Compound & System & Method & Remark & Result \\
\hline
isolated neutral La–Hf atom pair & lowest electronic state found, head-on collision, by centre-of-mass energy & scalar-relativistic PBE0 & not checked against measurements; lacks spin-orbit coupling, which matters here & distance of closest approach (at 1 eV) 2.007 Å; distance of closest approach (at 3 eV) 1.921 Å; distance of closest approach (at 10 eV) 1.748 Å; distance of closest approach (at 30 eV) 1.530 Å; distance of closest approach (at 100 eV) 1.252 Å \\
isolated neutral S–Ru atom pair & lowest electronic state found, head-on collision, by centre-of-mass energy & scalar-relativistic Hartree-Fock & not checked against measurements & distance of closest approach (at 1000 eV) 0.545 Å; distance of closest approach (at 3000 eV) 0.3725 Å \\